DFT results

When LiCuCl2 (P4/mmm) is calculated with PBEsol, the computed VBM–CBM gap is 0.5 eV.

When hexagonal Cd<sub>2</sub>Hf (P6<sub>3</sub>/mmc, hexagonal) is calculated with LDA, the computed VBM–CBM gap is 0.0 eV.